First-principles data

We ran HSE06-D3//r2SCAN+rVV10 on AlEt3 adsorbed on fluorinated wurtzite ZnO(10-10), with 11.9 F per nm² (adsorbed as the whole molecule, 0.75 per square nanometre) (remark: not checked against measurements; counts from the monomer, though the vapour can be largely dimers; the surface is metastable, as it has a lower form; a bond of the surface opens) and found that its adsorption energy, defined as E(adsorbate/surface) − E(surface) − E(free adsorbate) is -1.80 eV.
We ran r2SCAN+rVV10 on adsorption structure of RuO4 on unterminated cubic TaN(100), distorted (adsorbed as the whole molecule, 0.65 per square nanometre) (remark: this method missed its lab check; partly dissociated, with a bond stretched by over 18%; the thin slab distorts; the surface is metastable, as it has a lower form; a bond of the surface opens) and found that its adsorption energy, defined as E(adsorbate/surface) − E(surface) − E(free adsorbate) is -12.13 eV.
When HNEt2 adsorbed on fluorinated α-Al2O3(0001), with 15.3 bridging F per nm² (adsorbed as the whole molecule, 0.73 per square nanometre) is calculated with rev-vdW-DF2//r2SCAN+rVV10 (remark: not checked against measurements), the adsorption energy, defined as E(adsorbate/surface) − E(surface) − E(free adsorbate) is -0.35 eV.
When HNMe2 adsorbed on hydroxylated anatase TiO2(001), with 4.7 terminal OH per nm² (coverage 0.78 per nm², intact) is calculated with r2SCAN+rVV10 (remark: not checked against measurements; the real surface's reconstruction is left out; at best metastable, as a reacted form is lower in r2SCAN+rVV10), the adsorption energy, defined as E(adsorbate/surface) − E(surface) − E(free adsorbate) is -1.17 eV.